Simulation summary

[r²SCAN] GaAs, As vacancy, charge -1, atom: Ga with 3 As at 2.49 to 2.70 Å and 1 Ga at 2.78 Å, 2.1 Å from the defect (remark: the vacancy's electrons may be shared out unevenly): net Bader charge on Ga in the ground state = 0.46 e, change in Ga Bader charge relative to the perfect crystal = -0.21 e
[r²SCAN on r²SCAN+rVV10 geometries] amorphous InGaZnO4 surface at a coverage of 6.9 OH per nm², surface Ga atom (bonded to 4 O, and to N of the adsorbate; 0.8 Å below the adsorbate-free surface's top heavy atom) beside intact adsorbed Ti(NMe2)4, θ = 0.86 nm⁻² (remark: one small patch, and a learned potential made the glass; the surface is metastable, as it has a lower form): net Bader charge of the gallium atom in the ground state = 1.89 e, Q_Bader of Ga (final state, incl. core-hole charge) = 2.26 e
[r²SCAN] beta-Ga2O3, C dopant on an O site adjacent to a Ge dopant on a Ga site, charge +1, on the O site with 3 Ga at 1.84 to 1.94 Å and the Ga site with 4 O at 1.84 to 1.87 Å, atom: Ga with 5 O at 1.95 to 2.20 Å and 1 C at 2.00 Å, 2.0 Å from the defect: net Bader charge on Ga in the ground state = 1.84 e, change in Ga Bader charge relative to the perfect crystal = -0.16 e
[r²SCAN] wurtzite GaN (P63mc), F on N's site next to interstitial H, charge +1: Ga Bader charge (one atom, 1.9 Å from the defect center) = 1.56 e, Ga Bader charge (one atom, 2.1 Å from the defect center) = 1.52 e, Ga Bader charge (mean of 2 atoms, 2.4 Å from defect centre) = 1.67 e, N Bader charge (mean of 2 atoms, 3.0 Å from defect centre) = -1.60 e, N Bader charge (mean of 3 atoms, 3.1 Å from defect centre) = -1.60 e, Ga Bader charge (one atom, 3.1 Å from the defect center) = 1.63 e
[r²SCAN] α-Al2O3, Ga dopant on an Al site adjacent to an O self-interstitial, charge -2, atom: Ga with 7 O at 1.89 to 2.33 Å, part of the defect: net Bader charge on Ga in the ground state = 1.98 e